| crystal | symmetry | system | theory | remark | result |
|---|---|---|---|---|---|
| PH3* → PH2* + H* on Rh(100) | - | - | harmonic transition-state theory on RPBE//rev-vdW-DF2 | the saddle is mainly another motion than the bond's breaking | log10 of the forward rate constant in s⁻¹ at 200 °C 11.6; log10 of the forward rate constant in s⁻¹ at 300 °C 11.7; log10 of the forward rate constant in s⁻¹ at 400 °C 11.8; log10 of the reverse rate constant in s⁻¹ at 300 °C, per site at unit coverages 5.4; reactive sticking coefficient at 300 °C (log10) 0.0 |
| beta-Si3N4 | - | Ir at an interstitial site, charge -3, atom: Si with 4 N at 1.80 to 1.83 Å and 1 Ir at 2.33 Å, 2.3 Å from the defect | r2SCAN ΔSCF | such values missed their lab check; the frozen core may make Si's shifts 10 to 20% too large | Si 2p binding energy shift with respect to the pristine bulk -2.56 eV; Si 2p BE shift due to initial-state effects, relative to the perfect lattice -2.12 eV; final-state term of the Si 2p CLS (referenced to the defect-free bulk) -0.44 eV |
| hydroxylated β-Ga2O3(010) (5.8 terminal OH/nm², 5.8 bridging OH/nm²) | - | F atom (bonded to Mo, and to Ga of the surface; one of 3 alike) of intact adsorbed MoF6, coverage 0.73 per nm² | PBEsol ΔSCF on r2SCAN+rVV10 geometries | its lab check passed, but had no case like this; at best metastable, as a reacted form is lower; a bond of the surface opens | BE(F 1s) relative to E_vac of the surface prior to adsorption (single-line experimental calibration) 690.40 eV |
| reaction Ru(C6H6)(tmm)* + O* → Ru(CH2C(CH)CH2)(C6H6)* + OH* on Ru(0001) precovered with 10.1 O per nm² | - | 1.59 nm² cell, tmm: trimethylenemethane | harmonic transition-state theory on r2SCAN+rVV10//rev-vdW-DF2 | the same calculation in rev-vdW-DF2 missed its lab check on clean surfaces' barriers; may be too fast, as any rise to the separated fragments isn't counted | log10 of the forward rate constant in s⁻¹ at 200 °C, per site at unit coverages 2.8; log10 of the forward rate constant in s⁻¹ at 300 °C, per site at unit coverages 4.6; log10 of the forward rate constant in s⁻¹ at 400 °C, per site at unit coverages 5.9 |
| trimethylsilylated α-cristobalite SiO2(101) (2.4 OSiMe3/nm², 2.4 OH/nm²) | - | N atom (in a molecule with no bond to the surface; bonded to 2 C and Hf; one of 4 alike) of intact adsorbed Hf(NEt2)4, coverage 0.61 per nm² | r2SCAN ΔSCF on r2SCAN+rVV10 geometries | its lab check passed, but had no case like this; one of several forms of this termination | BE(N 1s) relative to E_vac of the surface prior to adsorption (single-line experimental calibration) 401.81 eV |
| reaction Co(EtCp)2(g) + 2 SiH3CH3(g) → CoSi2(s) + 2 cyclo[C(CHCH3)CHCHCHCH](g) + 2/7 cyclo[C(CCH2)CHCHCHCH](g) + 43/7 H2(g) | - | - | rev-vdW-DF2 | this method missed its lab check, putting depositions too far uphill | reaction energy (electronic) 2.65 eV; ΔG_rxn (200 °C, each gas at 1 bar) -1.22 eV; ΔG_rxn (300 °C, each gas at 1 bar) -1.87 eV; ΔG_rxn (400 °C, each gas at 1 bar) -2.53 eV |
| amorphous Ga-Zn oxide (Ga:Zn = 2:1) | - | Ga atom (bonded to 4 O; 3.26 Å from the defect) at interstitial H (charge -1; as H on metal; nearest metals Ga at 1.6 Å, Zn at 1.8 Å, Ga at 2.9 Å, Ga at 3.2 Å and Zn at 3.2 Å) | r2SCAN | not checked against measurements; a learned potential made the glass; usually not the lowest form at this charge; without the cell's charged background, about 0.2 eV higher per unit of positive charge; with the core hole its sign may differ | initial-state gallium 1s core-electron binding energy minus its mean value in the film without defects -0.08 eV; initial-state Ga 1s core-level binding energy shift relative to the same atom in the defect-free structure -0.20 eV |
| reaction Co(iPr-amd)2* + H* → Co(iPr-amd)* + HiPr-amd* on Co(0001) | - | HiPr-amd: N,N'-diisopropylacetamidine, iPr-amd: N,N'-diisopropylacetamidinate | harmonic transition-state theory on rev-vdW-DF2 | this method missed its lab check on barriers; DFT didn't follow the whole path | log10 of the reverse rate constant in s⁻¹ at 300 °C, per site at unit coverages 5.9 |
| a shorted capacitor of wurtzite AlN (0001) between Ru(0001) electrodes | - | 8 cation planes thick, hcp Ru strained to fit the film, abrupt single-domain model, with 1/3 N added for each outermost cation at its top interface, at the bottom electrode | RPBE on r2SCAN+rVV10 geometries | the same calculation in r2SCAN+rVV10 missed its lab check; includes any change in the interface's bonding | change in electron Schottky barrier height on polarization reversal (P away from minus toward the electrode) -0.12 eV |
| MoF6 adsorbed on the Mo(321) surface precovered with 16.2 × 10^14 B atoms/cm² | - | 1.11 nm² cell | rev-vdW-DF2 | the search may have missed a lower arrangement of the layer | minimum bond length from adsorbed-species fluorine to surface boron 1.47 angstrom; minimum bond length from adsorbed-species fluorine to surface molybdenum 2.18 angstrom; d_max(Mo-F) within the adsorbate 2.18 angstrom |
| hydroxylated m-ZrO2(-111) slab with 4.5 bridge-bonded OH per nm² of surface | - | surface Zr atom (bonded to 6 O, and to N of the adsorbate; 1.2 Å below the adsorbate-free surface's top heavy atom) beside the adsorbed product of the step O-H* + SiH(NMe2)3 → O-SiH(NMe2)2* + HNMe2, coverage 0.75 per nm² | PBEsol ΔSCF on r2SCAN+rVV10 geometries | its lab check passed, but had no case like this; its calibration, in a metal, may not carry over; the product may have lower forms; less sure for a transition metal in a compound | BE(Zr 3d5/2) relative to E_vac of the surface prior to adsorption (single-line experimental calibration) 186.01 eV |
| bare RuO2(110) | - | ordered monolayer of the sulfonic acid C4H10O3S (R-SO3H → RSO3* + H*, R = butyl, H* on a surface anion), 3.4 molecules per nm², 2 per cell | r2SCAN+rVV10 on rev-vdW-DF2 geometries | this kind of calculation missed its lab check; r2SCAN+rVV10's magnetism here may be an artefact; such changes were mostly too negative; without spin, though the layer may be magnetic | overlayer-induced change in work function ΔW 0.17 eV |
| titanium-doped Hf0.75Zr0.25O2, monoclinic P21/c polymorph, 3.12% cation-site doping | - | stress-free, one quasi-random Hf23Zr8TiO64 cell | r2SCAN | - | one third of the trace of the static dielectric tensor at fixed strain 18.9; smallest principal value of εr^S (static) 15.4; intermediate principal clamped static permittivity ε^S 19.6; maximum principal value of the clamped static dielectric tensor (constant strain) 21.7 |
| ordered Hf0.5Zr0.5O2 | #7 | C–H defect pair (C_O–H_i), on the O site with 2 Hf + 1 Zr neighbours at a mean 2.11 Å, net spin 1 μB at charge 0 and 0 μB at charge -1, in a metastable form at charge -1 | HISS | one charge is never the lowest (negative U); such values missed their lab check | FWHM at 0 K of the luminescence from electron capture by a centre of charge 0 0.53 eV |
| initially bare α-Al2O3(0001), then modified (O replaced by 2 Cl: 2.9 per nm²) | - | recoil ejection of AlCl from the surface, kick along the outward normal to the group fragment of 1 Al and 1 Cl as a whole, which has 2 Al-O and 2 Al-Cl bonds to the surface and whose Al lies 1.64 Å below the highest atom, 1.37 nm² cell at 0 K, one trajectory after a recoil of 9.496 eV, the departing fragment being the kicked atoms with any ligands that hung on them, less any that have broken away | r2SCAN molecular dynamics | may be off, as the trajectory didn't conserve energy well | maximum force holding the departing fragment back 4.69 eV/Å; rise of the departing fragment at the maximum attractive force 0.67 angstrom |
| the gas-phase ligand exchange W((CH3)3CN)2(N(CH3)2)2 + SiH2Cl2 → W((CH3)3CN)2(N(CH3)2)Cl + SiH2ClN(CH3)2 | - | - | ωB97M-V//ωB97X-D3(BJ) | - | Eckart tunneling correction factor for the highest transition state at 100 °C 1; Eckart tunneling correction factor for the highest transition state at 200 °C 1; Eckart tunneling correction factor for the highest transition state at 300 °C 1; Eckart tunneling correction factor for the highest transition state at 400 °C 1 |